Within PET-MAD-S 1.6 (machine-learned potential), Li2CaAg2As2 (space group R-3m) (-0.75% uniaxial strain along [0001]) is found to have an energy relative to the unstrained cell of 0.306 meV/atom and a uniaxial stress, positive in tension of -0.658 GPa. Within PBEsol+DMFT, Fe3Co2Pt6Ni (space group Amm2, No. 38) (at 3 GPa) is found to have a largest lasting moment of a d shell in the paramagnet of 2.608 μB and a largest instantaneous moment of a d shell of 2.834 μB. BaPd2In5 (space group Immm, No. 71) was studied in PET-OMat-S (machine-learned potential), where its bulk modulus equals 54 GPa. Within PBEsol, RhPt5Al4 (space group P4/mmm, No. 123) is found to have a lowest optical phonon at the zone centre (negative if imaginary) of 40.44 cm⁻¹. Ni4AuIn (space group C2/m, No. 12) was studied in PBEsol, where its volume equals 12.9 Å³/atom. Within SCAN, BeHg3TeS3 (space group Amm2, No. 38) is found to have an onset of strong absorption (10 per μm) of 1.973 eV, a reflectance at 589 nm of 30.17 %, a refractive index at 589 nm of 3.314, an extinction coefficient at 589 nm of 0.611, a refractive index at 193 nm of 2.111 and an extinction coefficient at 193 nm of 1.567. Within r2SCAN+D3(BJ), ordered AlSe0.5S0.5 (space group P2_1/m, No. 11) (on the lattice of Ga2SeS) (remark: doubtful) is found to have a Poisson's ratio (Hill average) of 0.254. Ir5CoAl4 (space group P4/mmm, No. 123) (+1% biaxial strain in the (001) plane) was studied in SOGGA11, where its volume equals 13.7 Å³/atom. ZrW3S5Te3 (space group P3m1, No. 156) was studied in r2SCAN+D3(BJ), where its density equals 7.738 g/cm³, its mean distance to the nearest neighbour equals 2.534 Å, its lattice constant a equals 3.346 Å, its lattice constant c equals 26.24 Å and its mean distance from the W site to its 6 nearest neighbours equals 2.529 Å. Ti3TaMn4 (space group Fmmm, No. 69) was studied in HISS, where its density of states within about 0.4 eV of the Fermi level equals 0.867 states/eV per atom. Within DD-RSH-CAM, AuZrPO5 (space group C2/c, No. 15) (on the lattice of AgZrPO5) is found to have a calculated band gap of 4.75 eV. Within HSE03, CrPt5 (space group Pm, No. 6) (+1.2% uniaxial strain along [010]) is found to have a net magnetic moment of 0.00 μB/atom.